Simulation summary

Formula & Symmetry & Case & Method & Calculated band gap [eV] \\
\hline
ScCuMn$_2$S$_4$ & P4/mmm, no. 123 & under an applied pressure of 8 GPa & PBE & 0.00 \\
AuFeOSe & Cmme, no. 67 & - & HSE06 & 0.00 \\